Calculated properties

Formula & Space group & Method & G [GPa] & E-modulus [GPa] \\
\hline
tetragonal tantalum boride Ta₃B₂ & No. 127 & r2SCAN meta-GGA & 200 & 482 \\
tetragonal lithium strontium niobium oxide Li₂Sr₂Nb₃O₁₀ & No. 139 & r2SCAN meta-GGA & 78 & 195 \\
hexagonal Nb₃SeS₃ & No. 176 & r2SCAN meta-GGA & 50 & 125 \\
Ni2TaGa & Fm-3m & r2SCAN meta-GGA & 52 & 144 \\